compound & symmetry & system & functional & remark & result \\
\hline
NbMo2CN2 & P3m1 & (11-20) surface, 7.3 Å film & DFT-PBE & - & average DOS within approximately ±0.2 eV of the Fermi level 0.474 states/eV per atom \\
KLaTi2O6 & P4/mmm & neutral V_{O} (site 3 of 3), 40-atom cell & DFT (LDA) & - & average outward displacement of the defect's nearest neighbors 0.219 Å; maximum host-atom displacement Δr_max 0.219 Å \\
AlOCl & Pmmn & sheet, 2 layers & PBE+D3(BJ) & - & IP 7.87 eV \\
FeCo2Ni2 & C2/m & (100)-oriented surface, 7.1 Å film & DFT-PBE & - & workfunction 4.23 eV \\
KO4Br & I41/a & Na_{K}, 1 in 4 & DFT-PBEsol & - & substitution energy 0.65 eV \\
CdZnSe2 & P3m1 & Bi_{Se} (next to 3 Cd and 1 Zn), 1 in 16 & DFT (r2SCAN) & doubtful: the moment doesn't fit the electron count, so bands are partly filled on this k-mesh & theoretical HOMO-LUMO energy gap ΔEHL 0.000 eV \\
Cd3HgCl5Br3 & Cm & sheet, 2 layers & HSE06@PBE & - & theoretical lowest direct bandgap 3.709 eV \\
ScIn5Y2N8 & Pm & - & PET-OMat-S (machine-learned potential) & - & formation energy per atom -0.52 eV/atom \\
Al3SbAs2 & P3m1 & (11-20) surface, 8.3 Å film & DFT-PBE & - & surface formation energy 0.57 J/m^2 \\
HfZr2Se6 & R-3 & - & DFT (r2SCAN) & - & harmonic mean of the directional hole effective masses 0.548 m_e \\
SnGePCl & Pmn21 & - & PBE+D2 & doubtful: it includes the strain energy of another functional's geometry & formation energy per atom -0.35 eV/atom \\
Ag2ReTcO8 & I-4 & neutral Ag vacancy (site 1 of 2), 24-atom cell, from the pure elements & SCAN & doubtful: it includes the strain energy of another functional's geometry & energy of formation 1.79 eV \\